Calculated properties

- Mo (Im-3m), interstitial B, most stable site, B next to 6 Mo, B taken from α-rhombohedral B: DFT-r2SCAN (remark: this method missed its lab check on heats of solution) solution energy (without zero-point energy) 1.71 eV